Simulation summary

gaseous Mn(SiH3)(CO)5 by PBE0-D3(BJ) => central-atom-to-ligand Mn-Si distance 2.423 angstrom, smallest Mn-C interatomic distance, central atom to ligand 1.811 angstrom, largest Mn-C separation between central Mn and a ligand C 1.829 angstrom, IAO atomic charge at the Mn center 0.38 e, QTAIM charge on the central Mn 0.78 e